Computed values

Sn replacing Ga, plus added H, near the interface of an amorphous Al₂O₃ layer on amorphous InGa₃Zn₂O₈, depth in a-InGa₃Zn₂O₈ = 2.2 Å, relative to interface 1 | r²SCAN (remark: one site in one model; not checked against measurements) | hydrogen binding energy with respect to interstitial H 5.5 Å into amorphous InGa₃Zn₂O₈ (positive = bound), Fermi level at the valence-band maximum of amorphous InGa₃Zn₂O₈: -0.33 eV | H dissociation energy to interstitial H 5.5 Å into a-InGa₃Zn₂O₈, E_F at mid-gap of a-InGa₃Zn₂O₈: -0.33 eV | binding energy relative to interstitial H 5.5 Å into amorphous InGa₃Zn₂O₈, bound positive, Fermi level at the amorphous InGa₃Zn₂O₈ conduction band edge: -0.33 eV
P42/nmc tetragonal HfO₂ containing 3.12% tellurium on the metal sites, fully relaxed, single Hf₃₁TeO₆₄ SQS | r2SCAN+rVV10 (remark: the tetragonal cell is distorted, and is tetragonal only on average; the atoms moved further after the cell was relaxed, which leaves some stress) | effective number of nearest neighbors of Te: 4.8 | average first-shell bond length of Te: 2.080 Å | effective number of nearest neighbors of Hf: 6.5 | average first-shell bond length of Hf: 2.129 Å | effective number of nearest neighbors of O: 3.2 | average first-shell bond length of O: 2.129 Å
a 4-atom Ta cluster on a free monolayer of MoS2, with one top S in 16 missing, lowest form found, unreacted with the surface | GGA-PBEsol (remark: the same calculation in r2SCAN+rVV10 missed its lab check; each separated part has a vacancy of its own; rests on an intact structure that is metastable against reacting with the surface; the flat form isn't level) | binding energy per atom relative to isolated adatoms (positive = bound): -0.09 eV | energy cost of splitting off one atom as an isolated adatom: 0.52 eV | fragmentation energy, N → 2 + 2 atoms, both fragments adsorbed: 1.11 eV
Si(100)-(2×1):Cl with one Cl on each dimer atom, etch step (*Ge)2(*GeCl)SiCl + Cl(g) → (*Ge)2SiCl2 + *GeCl• (Cl• breaking the Si-Ge dimer bond, from the Si side; Ge in place of three of the site's Si neighbours), simulation cell with a 1.18 nm² cross-section parallel to the surface | rev-vdW-DF2//r2SCAN+rVV10 (remark: not checked against measurements; without the halogen atom's spin-orbit coupling) | initial-state adsorption energy E_ads (negative values indicate binding): -0.39 eV
zinc monoxide, Mn atom occupying a Zn lattice site, total spin moment of 3 μB in the +2 charge state and 4 μB in the +1 charge state | HISS (remark: such values missed their lab check) | effective phonon energy at charge +2, +2/+1 configuration coordinate: 49 meV | structural relaxation energy of the q = +1 state from the atomic positions of the q = +2 state: 1.41 eV | Huang–Rhys factor on the q = +1 potential energy surface, starting from the q = +2 structure: 28 | effective phonon energy at charge +1, +2/+1 configuration coordinate: 48 meV | PL FWHM (0 K, electron capture, initial charge +2): 0.68 eV
gas-phase addition pathway from Nb((CH₃)₃CN)(N(CH₃)₂)3 + SiH₄ to Nb((CH₃)₃CNH)(N(CH₃)₂)3(SiH₃) | ωB97M-V//ωB97X-D3(BJ) | Eckart tunneling correction factor for the highest transition state at 100 °C: 5.9 | Eckart tunneling correction factor for the highest transition state at 200 °C: 2.7 | Eckart tunneling correction factor for the highest transition state at 300 °C: 1.9 | Eckart tunneling correction factor for the highest transition state at 400 °C: 1.6
Hf(NMe2)4 adsorbed on bare AlN(10-10), molecularly adsorbed at 0.59 per nm² | HSE06-D3//r2SCAN+rVV10 (remark: not checked against measurements; partly dissociated, with a bond stretched by over 18%) | E_slab+ads − E_slab − E_ads,free: -6.20 eV
ZrO₂ in the tetragonal P42/nmc phase with 3.12% gadolinium and 3.12% tantalum substitution on the cation sublattice, fully relaxed, single Zr₃₀GdTaO₆₄ SQS | HSE06 on r2SCAN+rVV10 geometries (remark: not checked against measurements; 4f levels left out) | ΔE_HOMO relative to the polar Pca2_1 phase, aligned at the anions: -0.18 eV | CBO with respect to the polar Pca21 phase, aligned at the anions: 0.14 eV
gas-phase dissociative ionization e⁻ + CoCp(CNMe) → Co(CNMe) + Cp⁺ + 2 e⁻, CNMe: methyl isocyanide | r2SCAN-D4//ωB97X-D3(BJ) (remark: not checked against measurements) | thermochemical reaction threshold ΔE(0 K): 12.05 eV
amorphous InGaZnO₄, O atom (of a hydroxyl; neighbours Ga at 2.01 Å (which has 5 O), Zn at 2.01 Å (4 O), Zn at 2.10 Å (5 O); H at 0.971 Å; 0.97 Å from the defect) at interstitial H (charge +1; as a hydroxyl; nearest metals Ga at 2.4 Å, Zn at 2.4 Å, Zn at 2.5 Å, Zn at 2.8 Å and Ga at 2.9 Å), broadening width 1 eV, energies corrected to reproduce the experimental peak in ZnO | LAK with a full core hole on r2SCAN geometries (remark: not checked against measurements; a learned potential made the glass) | cross-section at the top of the only O K-edge NEXAFS peak: 1.21 Mb
reaction H2* + Br* → HBr* + H* on Si/Ti-terminated C54-TiSi2(131) (axes a < b < c) | RPBE//rev-vdW-DF2 (remark: DFT didn't follow the whole path; the top lies below the separated reactants or products) | E_act vs. separately adsorbed reactants: 1.66 eV
rhodium monosilicide [P2₁3], isolated [111] nanowire with a diameter of 0.75 nm, made, 28-atom Rh₁₄Si₁₄ repeat unit | r²SCAN (remark: this method missed its lab check on elements' work functions; partly reconstructed from the ideal cut; counted from a Fermi level inside its gap) | work function Φ: 4.69 eV
freestanding (1̄01)-oriented monoclinic HfO₂ (P21/c) thin film with a thickness of 8 cation layers, 3 O replaced by 2 F apiece on each surface per 35 Å² cell | one-shot HSE06 on r2SCAN+rVV10 orbitals and geometries (remark: this method missed its lab check; the k-mesh can miss a band edge) | ionization energy from the bulk VBM averaged over both surfaces: 9.18 eV
missing O atom near the SiO₂-on-Si₃N₄ interface, depth in a-Si₃N₄ = 0.2 Å, relative to interface 1 | HSE (remark: one site in one model; shallow levels aren't counted; the carrier is trapped on other atoms nearby) | stable charge state at the a-Si₃N₄ VBM: 0.00 e | stable charge state at the CBM of amorphous Si₃N₄: -1 e
fragmentation of a free CuO molecule into Cu⁺ + O⁻ by inelastic electron scattering | r2SCAN-D4//ωB97X-D3(BJ) (remark: not checked against measurements) | thermochemical reaction threshold ΔE(0 K): 9.95 eV
atomic F adsorbed on Mo(321) precovered with 5.4 F per nm², 1.11 nm² cell | rev-vdW-DF2 (remark: this method missed its lab check on clean surfaces) | chemisorption or physisorption energy (negative if bound): -5.12 eV | change in adsorption energy relative to the clean surface (positive = weaker binding): 0.69 eV
gaseous TiHCl2⁻, triplet, anion of: dichlorohydridotitanium | PBE0-D3(BJ)//ωB97X-D3(BJ) (remark: the singlet is spin-contaminated, so the true gap is probably about twice this) | relative electronic energy of the singlet (triplet = 0): 0.30 eV
amorphous SiO2 with 4.1 OH per nm², C atom (in C7H11HfN; bonded to 3 H and N; one of 2 alike) of the adsorbed product of the step O-H* + O-Hf(C5H5)(NMe2)2* → (O)2Hf(C5H5)(NMe2)* + HNMe2 (earlier: HfCp(NMe2)3 binds at O-H and loses NMe2 as HNMe2), coverage 0.69 per nm² | r2SCAN+rVV10 (remark: one small patch, and a learned potential made the glass; the surface is metastable, as it has a lower form; the product may have lower forms) | C-H bond length (min): 1.09 Å | C-H bond length (max): 1.10 Å | C–N bond length: 1.46 Å | height along the surface normal, measured from the adsorbate-free slab's topmost heavy atom: 2.2 Å
(110)-oriented 180° domain wall in tetragonal PbTiO₃, biaxially strained by -2% in the plane perpendicular to the polarization | HSE06 on r2SCAN+rVV10 geometries (remark: not checked against measurements) | domain wall energy: 275.4 mJ/m²
bare Pt(111), one impact of a neutral 4 eV Xe atom, incident at 45° from the normal, on a line that passes 1.53 Å from Pt at the top and 1.54 Å from Pt at the top, slab at 0 K, depths below the host's highest atom, negative above it | r2SCAN molecular dynamics (remark: one trajectory, not a mean) | projectile depth at 1.3 fs: -4.39 Å | projectile depth at 27.2 fs: -3.93 Å | projectile depth at 53.7 fs: -3.47 Å | projectile depth at 80.2 fs: -3.00 Å | projectile depth at 107.2 fs: -2.55 Å | projectile depth at 136.3 fs: -2.16 Å
[B(C₂H₃O₂)(OH)₃]- (solvent: water), tetrahedral, singlet, ligand bound by 1 carboxyl O; ligand, in any protonation state: acetate | B3LYP-D4/C-PCM with no outer waters | O–H bond length for the most positively charged H: 0.967 Å | zero-point energy correction: 255.5 kJ/mol | number of atoms coordinated to B: 4
polar orthorhombic (Pca21) HfO2 with Ta on 12.5% of the cation sites and compensating vacancies on 3.12% of the cation sites, stress-free, one quasi-random Hf27Ta4O64 cell, single domain, axis 1 the long one and 3 along the polarization as counted from fluorite | GGA-PBEsol (remark: not checked against measurements) | piezoelectric constant e33: -1.53 C/m² | piezoelectric constant e31: -1.93 C/m² | piezoelectric constant e32: -1.84 C/m² | piezoelectric constant e15: -0.19 C/m² | piezoelectric constant e24: 0.52 C/m²
β-gallium sesquioxide, Li atom occupying a Ga lattice site, Ga(tet) site, charge state -2, excluding phonon-carrier scattering, isotropic average | r2SCAN + T-matrix and Boltzmann transport (remark: this method missed its lab check on dopants that give free carriers; the defect's scattering is probably a little low; the change in the bonds probably reaches beyond the atoms calculated) | concentration of defects at which the phonon thermal conductivity at 300 K falls by 10%: 7.9e+19 cm⁻³
reaction Rh(C2H4)2(Cp)* → Rh(cyclo[CCHCHCHCH])(C2H4)2* + H* on Al/Rh-terminated RhAl(110) | r2SCAN+rVV10//rev-vdW-DF2 (remark: this method puts whole depositions too far uphill) | Δ_rE for separately adsorbed species: -1.25 eV